Computed values

SrAuAs (space group P-6m2) by DFT-HSE06 → calculated energy gap 0.00 eV
Sc5GaN6 (space group C2/m), +1% biaxial strain in the (001) plane by evGW0@PBEsol → calculated energy gap 1.68 eV